Computed values

crystal; space group; case; theory; calculated energy band gap [eV]
(010)-oriented orthorhombic Na3H2I surface; Immm, orthorhombic; slab thickness = 9.4 Å; HISS; 4.96